First-principles data

| formula | system | method | remark | adsorbate-induced work-function shift, Δφ [eV] | adsorbate spin magnetic moment from Hirshfeld partitioning (absolute value) [Bohr magnetons] |
|---|---|---|---|---|---|
| Me3SiNMe2/Ti(0001) (clean surface) | coverage 0.84 per nm², intact | r2SCAN+rVV10 | the slab's magnetism is unchecked; the slab's magnetism is probably much exaggerated; at best metastable, as a reacted form is lower in r2SCAN+rVV10 | -1.10 | 0.66 |